{"compound": "BiSb5Te6", "space_group": "P3m1", "system": "Pb substituting for Sb (site 3 of 5), 1 in 15", "method": "PBE+D3(BJ)", "remark": "doubtful", "energy of substitution [eV]": -0.21}
{"compound": "Ir₂NbVO₈", "space_group": "Pmmm, #47", "system": "Cl_O center (next to 1 Ir and 2 Nb), 1/16 substitution", "method": "GGA-PBEsol", "energy of substitution [eV]": 3.67}
{"compound": "rhombohedral perovskite lanthanum gallium oxide", "system": "Zn_Ga center, 1/6 substitution", "method": "PET-OMat-S+D3(BJ) (machine-learned potential)", "energy of substitution [eV]": 2.49}
{"compound": "BN (boron nitride)", "system": "Sn_B center in a sheet, 1/16 substitution", "method": "r²SCAN", "energy of substitution [eV]": 6.13}
{"compound": "SrAuSi₃", "space_group": "I4mm, #107", "system": "Cd_Au center, at a (001) biaxial strain of +0.75% (ordered structure's axes), site fraction 1/9", "method": "optB86b-vdW", "remark": "doubtful: it includes the strain energy of another functional's geometry", "energy of substitution [eV]": 1.39}
{"compound": "Co₃NiSi₈", "space_group": "Pmmm, #47", "system": "Fe_Co center (site 1 of 2), 1/6 substitution", "method": "SevenNet-l3i5 (machine-learned potential)", "energy of substitution [eV]": -0.02}
{"compound": "C", "space_group": "R-3m", "system": "Sb substituting for C, under +0.5% of biaxial strain in the (111) plane, 1 in 32", "method": "PET-OMat-S (machine-learned potential)", "energy of substitution [eV]": 12.23}
{"compound": "MoVS₄", "space_group": "P6̄m2, #187", "system": "Fe_V center, 1/4 substitution", "method": "LDA", "remark": "doubtful: it includes the strain energy of another functional's geometry", "energy of substitution [eV]": 1.08}
{"compound": "Sr2TiSnO6", "space_group": "I4/m", "system": "Ga substituting for Sn, 1 in 4", "method": "RPBE", "remark": "doubtful: it includes the strain energy of another functional's geometry", "energy of substitution [eV]": 0.70}
{"compound": "MoCoGe", "space_group": "P31m, #157", "system": "As_Ge center (next to 3 Co and 6 Mo), 1/9 substitution", "method": "MACE-MPA-0 (machine-learned potential)", "energy of substitution [eV]": -0.19}
{"compound": "WS₂ (tungsten(IV) sulfide)", "system": "Sb_S center in a sheet, biaxial ε_∥ = -2%, doping level 1 in 24", "method": "GGA-PBE", "energy of substitution [eV]": 2.71}
{"compound": "HfPtS₂Te₂", "space_group": "Pm, #6", "system": "Cl_S center (next to 1 Hf and 2 Pt), 1/8 substitution", "method": "optB88-vdW", "remark": "doubtful: it includes the strain energy of another functional's geometry", "energy of substitution [eV]": -0.39}
{"compound": "Ga₂AlPAs₂", "space_group": "I4̄m2, #119", "system": "Si_Al center, 1/5 substitution", "method": "PET-OMat-S (machine-learned potential)", "energy of substitution [eV]": 1.16}
{"compound": "WMoO6", "space_group": "P4mm", "system": "Nb substituting for Mo, 1 in 4", "method": "r²SCAN", "remark": "doubtful: it includes the strain energy of another functional's geometry", "energy of substitution [eV]": -0.84}
{"compound": "BaPbSSe", "space_group": "R3m, #160", "system": "K_Ba center, 1/7 substitution", "method": "MACE-MPA-0 (machine-learned potential)", "energy of substitution [eV]": 1.66}
{"compound": "MgCd₄O₅", "space_group": "C2/m, #12", "system": "Au_Cd center (site 2 of 2), 1/12 substitution", "method": "GGA-PBEsol", "energy of substitution [eV]": 3.17}
{"compound": "ZnCdTe₂", "space_group": "P4̄m2, #115", "system": "Bi_Zn center, 1/8 substitution", "method": "PET-OMAD-S (machine-learned potential)", "energy of substitution [eV]": 1.42}
{"compound": "Sn₂Ge₃Si₇", "space_group": "P3m1, #156", "system": "Sb_Sn center (next to 4 Si), 1/6 substitution", "method": "PET-OMAD-S (machine-learned potential)", "energy of substitution [eV]": 0.33}
{"compound": "Pt₂GeSi", "space_group": "Pmc2₁, #26", "system": "Sb_Ge center, 1/8 substitution", "method": "GGA-PBE", "remark": "doubtful: it includes the strain energy of another functional's geometry", "energy of substitution [eV]": 1.23}
{"compound": "rutile-type ruthenium oxide", "system": "Sn_Ru center, 1/8 substitution", "method": "r²SCAN", "remark": "doubtful: it includes the strain energy of another functional's geometry", "energy of substitution [eV]": -1.31}
{"compound": "GeSi7", "space_group": "R3m", "system": "Al substituting for Ge, 1 in 4", "method": "LDA", "remark": "doubtful: it includes the strain energy of another functional's geometry", "energy of substitution [eV]": 0.89}
{"compound": "FeNi₃B₄", "space_group": "Pm, #6", "system": "Co_Fe center, 1/4 substitution", "method": "SevenNet-l3i5 (machine-learned potential)", "energy of substitution [eV]": -0.01}
{"compound": "Ge₅Si₇", "space_group": "P1, #1", "system": "In_Ge center (site 5 of 5), 1/10 substitution", "method": "GGA-PBE", "remark": "doubtful: it includes the strain energy of another functional's geometry", "energy of substitution [eV]": 1.21}
{"compound": "1T-hafnium(IV) sulfide", "system": "P_S center, 1/18 substitution", "method": "SCAN", "remark": "doubtful: it includes the strain energy of another functional's geometry", "energy of substitution [eV]": 3.00}
{"compound": "Sn₃GeO₈", "space_group": "Immm, #71", "system": "Sb_Sn center (site 2 of 2), 1/6 substitution", "method": "LDA", "remark": "doubtful: it includes the strain energy of another functional's geometry", "energy of substitution [eV]": 1.65}
{"compound": "CoIr₂Si₆", "space_group": "P3̄m1, #164", "system": "Ga_Si center (next to 4 Ir and 6 Si), 1/24 substitution", "method": "GGA-PBE", "energy of substitution [eV]": 0.34}
{"compound": "WMo₂TaN₄", "space_group": "P6̄m2, #187", "system": "Mn_Mo center, 1/8 substitution", "method": "r²SCAN", "remark": "doubtful", "energy of substitution [eV]": -0.11}
{"compound": "IrCu₆Al", "space_group": "R3̄m, #166", "system": "Cd_Al center, 1/4 substitution", "method": "SCAN", "remark": "doubtful: it includes the strain energy of another functional's geometry", "energy of substitution [eV]": 1.33}
{"compound": "Sc₂InAlN₄", "space_group": "C2/m, #12", "system": "Pb_Sc center, 1/8 substitution", "method": "LDA", "remark": "doubtful: it includes the strain energy of another functional's geometry", "energy of substitution [eV]": 7.91}
{"compound": "WZ aluminium arsenide", "system": "Sn_Al center, 1/24 substitution", "method": "GGA-PBE", "remark": "doubtful: it includes the strain energy of another functional's geometry", "energy of substitution [eV]": 1.79}
{"compound": "GeSiCSn", "space_group": "R3m, #160", "system": "Bi_Sn center, 1/7 substitution", "method": "MACE-MPA-0 (machine-learned potential)", "energy of substitution [eV]": 0.87}
{"compound": "CaIn₂O₄ (calcium indium oxide)", "space_group": "I4₁/amd, #141", "system": "La_Ca center, 1/4 substitution", "method": "GGA-PBE", "remark": "doubtful: it includes the strain energy of another functional's geometry", "energy of substitution [eV]": -0.25}